DFT results

Task: estimate the r2SCAN+rVV10 result for the reaction O-H* + HfCl4 → O-HfCl3* + HCl at a full inhibitor layer of (dimethylamino)dimethyl(octyl)silane (bound by SiMe2(nOct)(NMe2) + H* → SiC10H23* + C2H7N; 2.8 per nm²), less one molecule per cell, on amorphous SiO2 with 4.1 OH/nm² (1.45 nm² cell) (remark: an unconfirmed saddle; one patch of a glass that a learned potential made; the reference layer relaxed to a lower form; the slab has a lower form).
Answer: r‡(H–Cl) for the reacting atoms 1.37 Å, r‡(Hf–O) for the reacting atoms 2.02 Å, r‡(O–H) for the reacting atoms 1.57 Å and r‡(Hf–Cl) for the reacting atoms 2.89 Å